DFT results

When the (010) face of Fe2Co2PtNi (Amm2) (5.5 Å film) is calculated with r2SCAN (remark: doubtful: it includes the strain energy of another functional's geometry), the surface energy is 2.36 J/m2.
We ran PBE on the (110) face of NaGe2N3 (Cmc2_1) (10.1 Å film) and found that its electron affinity is 2.79 eV.
When Pt6CoIrSi8 (Cm) is calculated with WC, the density of states within about 0.4 eV of the Fermi level is 0.248 states/eV per atom.
When the (0001) surface of corundum-type V2O3 (R-3c) (7.2 Å film) is calculated with PBE, the surface energy is 1.43 J/m2.
When ordered Mg0.5Zn0.5O (P-4m2) is calculated with PBEsol, the volume is 11.8 Å³/atom.
When Ga3Al3P4Sb2 (Pmm2) is calculated with PBEsol (remark: doubtful), the mean electronic relative permittivity is 11.41 and the long-wavelength refractive index (mean over directions) is 3.378.
We ran LDA on the (11-20) face of InGaNAs (P3m1) (5.6 Å film) and found that its ionization potential is 5.31 eV.
We ran PBEsol on the (111) surface of α-Sn (Fd-3m) (7.5 Å film, hydrogen-capped) and found that its surface energy relative to the bulk and H2 molecules is 0.389 J/m².
We ran SCAN on a film, in (001) orientation, of silica (about 9 Å thick, with S for the outermost O) and found that its electron affinity is 4.12 eV.
Experiment gives bulk PbTe (NaCl type, Fm-3m) a band gap of 0.29 eV (at L). When the (110) face of rock-salt lead telluride (Fm-3m) (4.6 Å film) is calculated with PBE, the calculated band gap is 1.16 eV.
When the (10-10) face of hafnium nitride (P6_3/mmc) (5.4 Å film) is calculated with r2SCAN (remark: doubtful: it includes the strain energy of another functional's geometry), the surface energy is 2.14 J/m2.
We ran LDA on Ga8Te3Se3S2 (Pm) (remark: doubtful: it includes the strain energy of another functional's geometry) and found that its formation energy is -0.45 eV/atom.
When the (010) surface of SnSi2Ge3 (Imm2) (6.1 Å film, hydrogen-capped) is calculated with PBEsol, the ionization potential is 4.27 eV.
When the (100) surface of SrCaTi2O6 (I-42m) (5.4 Å film) is calculated with HSE06, the calculated band gap is 4.92 eV.
When K6Cl5Br (P2/m) is calculated with PBE, the shear modulus (Hill average) is 9.12 GPa, the Young's modulus (Hill average) is 23.11 GPa, the Poisson's ratio (Hill average) is 0.266, the longitudinal speed of sound in a polycrystal is 3.723 km/s and the transverse speed of sound in a polycrystal is 2.101 km/s.
When CoNi2PdSi8 (Pmm2) is calculated with LDA (remark: doubtful: it includes the strain energy of another functional's geometry), the energy of mixing from CoNi3Si8 and CoPd3Si8 in the Pmmm structure is 12.53 meV/atom.
We ran revPBE+D3(BJ) on the (100) face of KAg2AsO4 (I-42m) (8.8 Å film) (remark: doubtful: it includes the strain energy of another functional's geometry) and found that its surface energy is 0.65 J/m2.
Experimentally, bulk CsI (Pm-3m) has a band gap of 6.2 eV. We ran HSE06 on the (001) face of cesium iodide (Fm-3m) (15.3 Å film) and found that its calculated smallest direct gap is 4.916 eV.
We ran r²SCAN+rVV10 on a freestanding sheet of AgInI4 (P2/m) (1 layer) and found that its electron affinity is 4.82 eV.
When Nb-site W in WC-type niobium nitride (1 in 18) is calculated with r2SCAN, the density of states within about 0.4 eV of the Fermi level is 0.081 states/eV per atom.
We ran PBE on ordered WGe0.5Si1.5 (Cmmm) and found that its density of states within about 0.4 eV of the Fermi level is 0.157 states/eV per atom.
We ran PBEsol on the (010) face of InGaS3 (Cm) (3.8 Å film) and found that its electron affinity is 4.57 eV.
We ran PBEsol on In2Al2P3As (Amm2) and found that its electron effective mass is 0.31 m_e.
When N-site C (site 2 of 3) in HfZrTiN3 (C2) (1 in 15) is calculated with vdW-DF-cx, the density of states within about 0.4 eV of the Fermi level is 0.361 states/eV per atom.
When a neutral Te-on-S antisite (site 1 of 2) in a sheet of In4TeSeS2 (32-atom cell) is calculated with HSE06@PBE (remark: doubtful), the electron affinity is 4.19 eV.
We ran PBE+D3(BJ) on As substituting for S (next to 3 W) in TaWS2Se2 (P3m1) (under -2.4% of biaxial strain in the (0001) plane, 12.5% As) and found that its density of states within about 0.4 eV of the Fermi level is 0.501 states/eV per atom.
We ran r2SCAN on Sn substituting for Sc (next to 2 Se and 4 Te) in Ge2Sc2SeTe4 (Cm) (1 in 8) and found that its lattice constant a is 13.41 Å, its lattice constant b is 5.808 Å, its lattice constant c is 9.474 Å, its mean distance from the doped site to its 6 nearest neighbours is 3.093 Å and its change in volume per atom is 2.007 %.
When a neutral S vacancy (3-fold site) in Sr2SnS4 (Ama2) (28-atom cell, from the pure elements) is calculated with r2SCAN, the formation energy is 1.74 eV.
When a film, in (100) orientation, of gallium antimonide (about 11 Å thick, with As for the outermost Sb) is calculated with rev-vdW-DF2, the work function is 4.87 eV.
When the (11-20) face of ZnSiSb2 (R3m) (6.4 Å film) is calculated with r²SCAN+SOC (remark: doubtful: it includes the strain energy of another functional's geometry), the surface energy is 0.44 J/m2.
We ran PBE on the (10-10) face of 2H delafossite AuAlO2 (5.1 Å film) and found that its surface energy is 0.75 J/m2.
Experiment gives bulk In0.8Ga0.2P (alloy, F-43m) a band gap of 1.54 eV (single crystal, 300 K, direct, absorption). When the (11-20) face of ordered In0.8Ga0.2P (R3m) (6.1 Å film) is calculated with HSE06+D3(BJ)-ATM, the calculated band gap is 1.27 eV.